Simulation summary

## orthorhombic LaNiIn4 (Cmcm), (1 0 0)-oriented surface, nonmagnetic calculation
r2SCAN meta-GGA results
work function: 3.95 eV

## NiAs-type AlP (P6_3/mmc), (11-20)-oriented surface
r2SCAN meta-GGA results
work function: 5.75 eV

## orthorhombic Er3Ni6Sn5 (Immm), (0 3 1)-oriented surface, nonmagnetic calculation
r2SCAN meta-GGA results
work function: 3.92 eV

## perovskite-type PrRh3B, (2 2 1)-oriented surface
r2SCAN meta-GGA results
work function: 3.78 eV

## SrPd2Au4 (I4/mmm), (301) surface
r2SCAN meta-GGA results
work function: 4.10 eV

## tetragonal BaPd4Bi2 (I4/mcm), (0 0 1)-oriented surface
r2SCAN meta-GGA results
work function: 3.87 eV

## orthorhombic Al2VO5 (Cmcm), (0 1 1)-oriented surface
r2SCAN meta-GGA results
work function: 4.65 eV

## tetragonal Pd7InGa2 (I4/mmm), (1 0 3)-oriented surface
r²SCAN+rVV10 results
work function: 4.72 eV

## monoclinic La2C2Se (C2/c), (3 1 -1)-oriented surface
r2SCAN meta-GGA results
work function: 2.61 eV

## YOsB2 (Pnma), (101) surface
r2SCAN meta-GGA results
work function: 2.43 eV

## orthorhombic Hf3SnC (Cmcm), (0 1 1)-oriented surface
r2SCAN meta-GGA results
work function: 3.74 eV

## tetragonal Hf4MoIr3 (I4/mmm), (1 0 3)-oriented surface
r2SCAN meta-GGA results
work function: 3.59 eV

## orthorhombic MnCoB3 (Cmcm), (1 5 1)-oriented surface
r2SCAN meta-GGA results
work function: 4.78 eV

## La2MgSb4 (P-4m2), (110) surface
r²SCAN+rVV10 results
work function: 4.26 eV

## cubic HoIn3 (Pm-3m), (1 1 0)-oriented surface
r2SCAN meta-GGA results
work function: 3.96 eV

## tetragonal Ba2Sb (I4/mmm), (0 0 1)-oriented surface
r²SCAN+rVV10 results
work function: 1.64 eV